First-principles data

Crystal, Space group, System, Theory, Remark, Result, experimental value
monoclinic S1 Se2 Zr1, P2_1/m, -, HSE06+D3, -, volume 21.3 A^3/atom, -
monoclinic LiC6O5N2H5, P2_1/m, -, r2SCAN+D4, -, bulk modulus B0 28 GPa, -
(10-2)-oriented monoclinic Al5 Fe6 Ga1 surface, C2/m, -, DFT-r2SCAN, -, specific surface energy 1.66 J/m^2, -
(110)-oriented chalcopyrite cadmium tin phosphide surface, I-42d, -, band alignment in G0W0 (on r2SCAN's bands), -, G0W0 electron affinity 4.75 eV, "CdSnP2 (chalcopyrite, I-42d): electron affinity = 4.41 eV"
monoclinic Cd1 Cu2 Se1 Sn1 Te3, Cm, -, "HSE06 with spin-orbit coupling where it matters, at 300 K", -, density of states effective mass of holes calculated with the HSE06 hybrid functional 0.44 m₀, -
hexagonal Nb3 Te4, P6_3/m, -, r2SCAN+rVV10, -, elastic shear modulus 41 GPa; Young's modulus E 102 GPa, -
La3AgSiS7, P63, -, "the study of doping limits (r2SCAN, against HSE06's band edges)", -, n-type Fermi-level limit below EC 0.913 eV, -
orthorhombic Al3 Cu2 Sr1, Cmcm, -, r2SCAN+rVV10, -, density 4.51 g cm⁻³; formation energy ΔEcp relative to the most competing phases -4 meV per atom; cohesive energy per atom 3.91 eV/atom; N(EF) 0.19 per eV per atom, -
(10-2)-oriented monoclinic tetraarsenic tetraselenide surface, P2_1/c, -, r2SCAN+rVV10, -, specific surface energy 0.19 J/m^2, -
MgBe2Te3, Cc, -, r2SCAN+rVV10, -, density 4.57 g cm⁻³; formation energy ΔEcp relative to the most competing phases 45 meV per atom; cohesive energy per atom 3.46 eV/atom, -
(111)-oriented orthorhombic B3 Cr2 surface, Cmcm, -, DFT-r2SCAN, -, specific surface energy 2.45 J/m^2, -
LiPdPt6, Fm-3m, -, DFT-r2SCAN, -, elastic shear modulus 83 GPa; Young's modulus E 223 GPa, -
(001)-oriented tetragonal Bi1 La1 Te1 surface, P4/nmm, -, DFT-r2SCAN, -, specific surface energy 0.38 J/m^2, -
orthorhombic O4 Rb5 Y1, Pmmn, -, DFT-HSE06, -, computed direct gap Eg^dir 3.11 eV; computed Eg (with SOC) 3.11 eV, -
(110)-oriented pyrite-type osmium disulfide surface, -, -, r2SCAN+rVV10, -, specific surface energy 2.11 J/m^2, -
cubic As16 In15 Ta1, I-43m, -, r2SCAN+rVV10, the magnetic order is undecided, largest atomic magnetic moment 0.89 Bohr magnetons; spontaneous magnetization 0.03 T; magnitude of the spin polarisation P at the Fermi energy 86 %; magnetic energy difference ΔE = E_other − EFM (lowest-energy other order) -1 meV per magnetic atom, -
orthorhombic barium uranate, Pbcm, -, DFT-r2SCAN, -, surface V_O formation energy 3.22 eV, -
cubic Bi1 K3 Se3, P2_13, -, r2SCAN+rVV10, -, enthalpy of formation -1.13 eV/atom, -
(1-11)-oriented triclinic Ga2 Mn1 surface, P-1, slab: large, RPBE, -, RPBE-calculated adsorption energy E_ads for OH -0.18 eV; RPBE-calculated adsorption energy E_ads for OOH 3.19 eV; E_ads(OH) − E_ads(OOH) (RPBE) -3.375 eV, -
trigonal Ge1 In1 Se3, P-31m, Mg interstitial (Mg_i), a hydrogen-like model (on r2SCAN+rVV10's band mass), a hydrogen-like estimate, donor ionization energy ΔED from the conduction band edge 0.01 eV; depth of the defect's deepest level from the nearer band edge 0.05 eV, -
(211)-oriented cubic B1 Rh3 Sc1 surface, Pm-3m, -, r2SCAN+rVV10, -, work function Φ 4.38 eV, -
BiMoO4, P21/c, -, r2SCAN+rVV10, -, elastic shear modulus 45 GPa; Young's modulus E 115 GPa, -
(001)-oriented monoclinic Pb2 Rb2 Se3 surface, P2_1/c, slab: large, the study of adsorption in HSE06+D4 (starting from r2SCAN+rVV10's structures), -, HSE06+D4 adsorption energy of hydrogen 0.96 eV, -
tetragonal K2 Si1 Te5, I4/mcm, -, DFT-r2SCAN, -, density 4.43 g cm⁻³; formation energy ΔEcp relative to the most competing phases 16 meV per atom; cohesive energy per atom 2.82 eV/atom, -
Mg4Mo2O9, C2/c, -, r2SCAN+rVV10, -, elastic shear modulus 72 GPa; Young's modulus E 188 GPa, -
hexagonal ordered Hf0.25Zr0.75, P6_3/mmc, -, DFT-r2SCAN, -, elongation of the equilibrium crystal shape 1.06; flatness of the equilibrium crystal habit 1; area fraction of the dominant facet family in the Wulff shape 44 %; average surface energy of the equilibrium crystal shape 1.852 J/m^2; formation energy at a particle size of 5 nm 0.343 eV/atom; equilibrium morphology sphericity 0.97, -
ZrTa2N, Cmmm, -, DFT-r2SCAN, -, magnetic moment 0.00 μB per atom, -
cubic Ag3 Nb1 Se4, P-43m, -, DFT-r2SCAN, -, enthalpy of formation -0.50 eV/atom, -
(110)-oriented monoclinic Cs2 K4 O5 Zn2 surface, C2/m, -, DFT-r2SCAN, -, specific surface energy 0.34 J/m^2, -
(10-12)-oriented hexagonal Bi3 Sr5 surface, P6_3/mcm, -, DFT-r2SCAN, -, work function Φ 3.07 eV, -
orthorhombic Mg33 Pt16 Sn15, Fmm2, spin-paired calculation, DFT-r2SCAN, -, volume 19.5 A^3/atom, -
tetragonal Ag2 Mg1 S4 Si1, I-42m, -, DFT-r2SCAN, -, density 3.80 g cm⁻³; formation energy ΔEcp relative to the most competing phases 29 meV per atom; cohesive energy per atom 3.75 eV/atom, -